Calculated properties

When tetragonal Br4Cu3F2 (I4/mmm) is calculated with r²SCAN, the electronic density of states near the Fermi level (within about 0.2 eV) is 0.676 states/eV per atom.
When orthorhombic AlBN2 (Pmma) is calculated with LDA, the computed E_gap is 2.4 eV.
As measured, Ni (Fm-3m) has a saturation moment per atom of 0.6 μB (bulk). When nickel is calculated with LDA, the magnetic moment per atom is 0.6 μB/atom.
When triclinic AsBiF12Li2 (P-1) (biaxially strained by +1.6% in the (001) plane) is calculated with r²SCAN, the average volume per atom is 13 A^3/atom.